Computed values

According to HSE06 (VASP, on a learned potential's structure, hybrid on mesh: True, mesh: 2), the Si⁰–Si²⁺–O pathway for silicon migration (entry 7, Si–Si distance of 2.40 Å and Si–O–Si angle of 136°) in model A of the interface between (001) silicon and SiO2 has a formation energy (reference: atom in c-Si) of 3.31 eV.
According to hybrid DFT (HSE06), As migration along Si²⁺-O-Si⁴⁺ at the Si(001)/SiO2 interface (model A, across site 21, Si-O-Si angle 148°) has a formation energy (reference: atom in c-Si) of 3.00 eV, an energy difference for the hop (final minus initial) of 0.470 eV and an E_mig of 1.06 eV.
At the hybrid DFT (HSE06) level, O hopping along O-Si⁴⁺-O in large amorphous SiO2, model E (around 130: Si-O-Si 131° and 149°) at -2.2% strain shows a formation energy (reference: atom in c-Si) of 4.59 eV, an energy difference for the hop (final minus initial) of 0.05 eV and an E_mig of 2.56 eV.
At the hybrid DFT (HSE06) level, boron diffusion via O-Si⁴⁺-O around site 63 (Si-O-Si bond angles of 127° and 147°) in amorphous SiO2 in the presence of an O vacancy shows a formation energy (reference: atom in c-Si) of 3.72 eV, an energy difference for the hop (final minus initial) of -1.62 eV and an E_mig of 0.82 eV.